formula & symmetry & method & ratio of the highest to the middle plasma frequency in r2SCAN \\
\hline
Cs$_{2}$Au$_{2}$Cl$_{5}$ & P$\bar{1}$, triclinic & DFT (r2SCAN) & 12.1 \\